- V$_4$C$_2$PS (P$\bar{6}$m2): PBEsol V/N 10.8 Å^3/atom